DFT results

- 3R-RhCuO$_{2}$, hydrogen interstitial: r2SCAN, against HSE06's band edges E$_{C}$ − E$_{D}$ 1.77 eV, deepest defect level measured from the nearest band edge 0.49 eV
- NaCs$_{2}$SbI$_{6}$ (P2$_{1}$/c, monoclinic), hydrogen interstitial: r2SCAN+rVV10, against HSE06's band edges E$_{C}$ − E$_{D}$ 1.29 eV, acceptor CTL w.r.t. VBM 1.40 eV, deepest defect level measured from the nearest band edge 1.29 eV
- MoSeBr (F-43m), interstitial H: r2SCAN+rVV10, against HSE06's band edges E$_{C}$ − E$_{D}$ 0.72 eV, acceptor CTL w.r.t. VBM 1.00 eV, deepest defect level measured from the nearest band edge 0.72 eV